Computed values

RPBE on rescaled PBEsol geometries gives a free-standing 1.19 nm thick (0001) film of Co (cobalt) [P6$_{3}$/mmc] (slab of 6 atomic layers, ordered O adlayer (9.6 atoms/nm²) on the top surface) a density of states at the Fermi energy per conductor atom of 1.04 states/(eV atom). r2SCAN+rVV10 predicts that the reaction Si-H* + TaF5 → Si-TaF4* + HF (ligand exchange on a hydrogen-ended surface) on Si(100)-(2×1), with one H on each dimer atom (1.18 nm² cell) has a vibrational zero-point contribution to the energy barrier from the adsorbed state of -0.07 eV, a ΔZPE (separated reactants → transition state) of -0.05 eV, a zero-point vibrational energy (ZPVE) correction to the adsorption energy prior to reaction of 0.02 eV and a ΔZPE (separated reactants → separated products) of -0.01 eV. HSE predicts that S on O's site in alpha-Ga2O3 [R-3c] (with the pure elements as reservoirs) (remark: an unsure finite-size correction; not checked against measurements) has a formation energy (charge +6, Fermi level at VBM) of -6.12 eV. r2SCAN with HSE06 band edges predicts that Bi on Ge's site in rutile GeO2 [P42/mnm] (with the pure elements as reservoirs) (remark: not checked against measurements) has an E$_{form}$ (E$_{F}$ at midgap) of 4.14 eV and a ground-state defect charge for E$_{F}$ − E$_{V}$ = E$_{g}$/2 of 1 e. r²SCAN gives an O–Ca defect pair (ON–CaAl) in w-aluminum nitride (defect charge of 0) (remark: such values missed their lab check, which had only other elements) an Al 2p ΔBE (initial state, defective minus perfect crystal, 2-atom average at 2.3 Å from the defect center) of 0.57 eV, an initial-state Al 2p BE shift vs. pristine bulk (one atom, 2.4 Å from defect center) of 0.58 eV, an initial-state Al 2p BE shift vs. pristine bulk (one atom, 3.3 Å from defect center) of -0.18 eV and an initial-state Al 2p BE shift vs. pristine bulk (one atom, 4.2 Å from defect center) of -0.32 eV. r²SCAN predicts that a vacancy of Al in rhombohedral LaAlO3 [R-3c] (net spin 0 μB at charge -1 and 1 μB at charge -2) (remark: one charge is never the lowest (negative U); the spin is unsure; one vibration describes it poorly; from an extrapolated curve; such barriers missed their lab check, and real ones can be far lower) has a classical activation energy for electron capture at charge -1, from the CC diagram of 0.02 eV. HSE gives a substitutional Mo impurity at the Zn site (MoZn) in ordered Mg$_{0.5}$Zn$_{0.5}$Se [P-4m2] (ordered phase of the alloy) a minimum Mo–Se interatomic distance in charge state -1 of 2.57 Å and a displacement of Mo from the lattice site in charge state -1 of 0.51 Å. PW6B95-D3(BJ)//ωB97X-D3(BJ) gives the homogeneous gas reaction in which Rh(CH$_{2}$CHCH$_{2}$)(CO)$_{2}$ oxidatively adds GeH$_{4}$ to afford RhH(CH$_{2}$CHCH$_{2}$)(GeH$_{3}$)(CO)$_{2}$ (remark: the same calculation in ωB97M-V missed its lab check on activation energies; part of the path wasn't followed, so the barrier may be higher) an enthalpy barrier at 298 K for the singlet channel relative to the free reactants of 16.3 kJ mol⁻¹.